In the lab, Fe (bc cubic, Im-3m) shows a density of 7.86 g/cm³ (293 K). Calculations on iron (Fe) in No. 166 with r2SCAN yield a D_calc of 7.63 g cm⁻³.

With r2SCAN, we obtain for Rb3HgPd2F9 in No. 164 a me* (∥ ab) of 1.1 m_0 and an electron mass parallel to the c-axis of 1.5 m_0.

Calculations on YMgInCl6 in No. 163 with r²SCAN+rVV10 yield an average Y Bader charge of 2.18 e, an average Mg Bader charge of 1.74 e, an average In Bader charge of 0.85 e and an average Cl Bader charge of -0.80 e.

With r²SCAN+rVV10, we obtain for terbium diantimonide (TbSb2) in No. 64 a Tb 5d partial density of states at the Fermi level per eV per Tb atom of 0.15, a Sb 5s partial density of states at the Fermi level per eV per Sb atom of 0.023 and a Sb 5p partial density of states at the Fermi level per eV per Sb atom of 0.26.

With r2SCAN, we obtain for the 119Sn Mössbauer resonance in Sr2Sc2Sn2O in No. 139 an isomeric shift of Sn referred to CaSnO3 or SnO2 of 1.80 mm/s, a ΔEQ(Sn) of 0.01 mm/s, an EFG Vzz (Sn) of -0.149 ×10²¹ V/m² and an asymmetry parameter of the electric field gradient at Sn of 0.00.

With r2SCAN, we obtain for ZrNb2Ge in Cmcm a 400–700 nm absorption cross section per volume of a sphere in water in the small-particle limit of 13 μm²/μm³ and a 700–1350 nm absorption cross section per volume of a sphere in water in the small-particle limit of 4.2 μm²/μm³.

Calculations on the 121Sb Mössbauer resonance in Y4C2Sb in No. 63 with r2SCAN yield a Sb isomer shift δ (vs. InSb) of 1.52 mm/s, an e²qQ for Sb of 4.81 mm/s, an EFG Vzz (Sb) of -11.0 ×10²¹ V/m² and an asymmetry parameter of the electric field gradient at Sb of 0.12.

With r²SCAN+rVV10, we obtain for Li2PaPuCl8 in No. 2 a volume per atom of 27.3 Å³ per atom.

With r2SCAN, we obtain for Rb2BaPuO5 in No. 71 a magnetization M of 0.00 μB/atom.

Calculations on TiV15O24 in No. 1 with r²SCAN+U yield a me* at 20° from a of 5.0 m_0 and a me* at 8° from [1−10] of 11 m_0.

With r2SCAN, we obtain for SrZnP2 in Pnma a mean Bader atomic volume of strontium of 18.7 Å3, a mean Bader atomic volume of zinc of 13.0 Å3 and a mean Bader atomic volume of phosphorus of 26.3 Å3.

Calculations on ordered Mg0.5Cd0.5Se in No. 31 with r²SCAN+rVV10 yield an electron occupation of the 4d subshell per cadmium atom of 10, a mean energy of the filled cadmium 4d states measured from the valence band edge of -8.11 eV, an electron occupation of the 4p subshell per selenium atom of 5.3 and a mean energy of the filled selenium 4p states measured from the valence band edge of -2.04 eV.